Calculated properties

[scalar-relativistic r²SCAN] isolated neutral K–Ru atom pair, lowest state found, V(r)/(Z_1Z_2e²/4πε_0r) (remark: not checked against measurements): screening function χ at an internuclear separation of 0.25 Å = 0.184, screening function χ at an internuclear separation of 0.3 Å = 0.147, screening function χ at an internuclear separation of 0.35 Å = 0.118, screening function χ at an internuclear separation of 0.4 Å = 0.0932, screening function χ at an internuclear separation of 0.45 Å = 0.0752, screening function χ at an internuclear separation of 0.5 Å = 0.0617
[transition-state theory on rev-vdW-DF2//r²SCAN+rVV10] amorphous SiO2 with 4.1 OH/nm², reaction O-[C2H6ClSi]* + MoCl5 → O-MoCl4* + [C2H6ClSi]Cl at a full inhibitor layer of dichlorodimethylsilane (bound by SiMe2Cl2 + H* → SiC2H6Cl* + HCl; 2.8 per nm²), 1.45 nm² supercell, gas pressure 10 Pa (remark: not checked against measurements; an unconfirmed saddle; one patch of a glass that a learned potential made; the slab has a lower form; with estimated vibrations): lg(r_net / s⁻¹) per site, competing pathways excluded, T = 250 °C = -22.4, lg(r_net / s⁻¹) per site, competing pathways excluded, T = 400 °C = -17.8, lg(r_net / s⁻¹) per site, competing pathways excluded, T = 550 °C = -14.9
[LAK ΔSCF on r²SCAN geometries] amorphous In-Ga-Zn oxide (In:Ga:Zn = 4:2:3), O atom (neighbours Zn at 1.99 Å (which has 4 O), In at 2.20 Å (5 O), In at 2.21 Å (6 O), In at 2.28 Å (6 O)), defect-free, quenched sample 4 (remark: not checked against measurements; a learned potential made the glass): O 1s chemical shift in binding energy, referenced to the average of all O sites in the defect-free film = -0.44 eV
[ωB97M(2)//PBE0-D3(BJ)] the gas-phase reaction AlH2(EtCp) → AlH2(CH3) + cyclo[C(CH2)CHCHCHCH] (remark: the same calculation in ωB97M-V missed its lab check on main-group barriers; a bond opens before this saddle, over an unknown barrier): activation enthalpy of an individual reaction step at 298 K = 211.7 kJ/mol
[ωB97M(2)//PBE0-D3(BJ)] gas-phase reaction Hf(NMe2)3(hfac) → Hf(NMe2)3 + hfac, hfac: hexafluoroacetylacetonato (remark: not checked against measurements): BDE_298 = 561.2 kJ/mol
[scalar-relativistic MP2] an isolated pair of neutral Li and Ba atoms, lowest electronic state found, spin-unrestricted (remark: less sure, as one determinant describes the pair poorly; unlike r2SCAN's): excess of α over β electrons at an interatomic distance of 0.5 Å = 1
[r2SCAN] HfSi2 [Cmcm, no. 63], hafnium antisite on the silicon site, 4c silicon site, first neighbor another silicon atom 2.58 Å away: relaxation volume in a 216-site supercell = 11.6 Å^3, shortest defect–Si distance = 2.68 Å, off-centre displacement of the Hf defect atom from its site = 0.11 Å, net atomic charge of the Hf defect atom from Bader analysis = 1.15 e
[r²SCAN+rVV10 on rev-vdW-DF2 geometries] bare W(110), ordered monolayer of the thiol C11H22S (R-SH → RS* + ½ H2, R = undec-10-enyl), 3.54 molecules per nm², 1 per cell (remark: this kind of calculation missed its lab check; such changes were mostly too negative): work function difference (coated minus uncoated) = -1.65 eV
[r²SCAN-D4//ωB97X-D3(BJ)] gas-phase dissociative ionization e⁻ + ZrEtCl3 → ZrEtCl2⁺ + Cl + 2 e⁻ (remark: not checked against measurements): thermodynamic threshold energy at 0 K = 11.84 eV
[rev-vdW-DF2] pseudomorphic Nb/Pd(110) (remark: the same calculation in r2SCAN+rVV10 missed its lab check on wetting; the program warned about an electronic state): binding energy per atom of the first monolayer relative to free atoms (positive = bound) = 7.47 eV
[r²SCAN-D4/SMD//B3LYP-D4] the aqueous cleavage of the Si-N bond of Si(NH2)F2-NH2 (a cluster model of silicon nitride) by acid hydrolysis with H3O⁺, 3 further explicit waters, etchant at 1 mol/L, associative path (remark: this method missed its lab check; another path, with a much lower barrier, may be taken instead; ωB97M-V's Si-N barriers are far below those from measured etch rates): Gibbs energy of activation at 25 °C taken as the largest increase from the reactants or any preceding minimum = 57.0 kJ/mol, lg(k/s⁻¹) per bond from Eyring theory at 25 °C and c(etchant) = 1 mol/L = 2.8
[transition-state theory on rev-vdW-DF2//r²SCAN+rVV10] amorphous TiO2 with 4.1 OH per nm², butanal adsorbed, 1.46 nm² cell, gas at 10 Pa (remark: not checked against measurements; one patch of a glass that a learned potential made): log10 of the equilibrium fractional coverage by the intact molecule at 250 °C, ignoring reactions = -4.5
[r²SCAN with HSE06 band edges + a polaron self-interaction correction] rhombohedral BaO3Ti, gallium substitutional on titanium (remark: a charge may not be stable; the host's gap is unsure; the carriers probably lie mostly on the host's atoms; this method missed its lab check): acceptor ionization energy (0/-1) = 0.56 eV, (0/-1) acceptor level below the conduction band = 3.40 eV
[HSE06 on r²SCAN geometries] Sb-substituted SnO2 (P42/mnm, Sn-site dopant fraction x = 4.17%, N_Sb = 1.1×10²¹ cm⁻³), regularly spaced neutral dopants, constrained to the pristine r2SCAN cell, no SO coupling (remark: not checked against measurements): doping-induced valence band edge shift (aligned at the host cores) = -0.047 eV, VBM spectral weight = 99 %, VBM weight on Sb = 0.0 %, dopant-induced CB edge shift (host-core reference) = -0.286 eV, Bloch spectral weight of the CB edge = 98 %, projection of the CBM state onto Sb = 5.1 %
[RPBE ΔSCF on r²SCAN+rVV10 geometries] bare Al(111), surface Al atom (bonded to 6 Al, and to Cl and Mo of the adsorbate; 0.4 Å above the adsorbate-free surface's top heavy atom) beside intact adsorbed MoO2Cl2, coverage 0.91 per nm² (remark: its lab check passed, but had no case like this; partly dissociated, with a bond stretched by over 18%; at best metastable, as a reacted form is lower): Al 2p3/2 core-level binding energy relative to EF (calibrated against one experimental peak) = 73.13 eV, aluminum 2p3/2 core-electron binding energy shift (ΔCEBE) from the same level in the substrate = 0.48 eV
[harmonic transition-state theory on r²SCAN+rVV10//rev-vdW-DF2] reaction Ir(C2H4)(Cp)* → Ir(Cp)* + C2H4* on Ir(111) (remark: the same calculation in rev-vdW-DF2 missed its lab check on barriers; the barrier may be far too high, as the path may not begin at the reactant's lowest pose): log10 k_fwd (s⁻¹) at 200 °C = 2.6, log10 k_fwd (s⁻¹) at 300 °C = 4.6, log10 k_fwd (s⁻¹) at 400 °C = 6.0, log10 of the reverse rate coefficient in s⁻¹ per surface site at 300 °C, for unit coverages of the reacting species = 1.2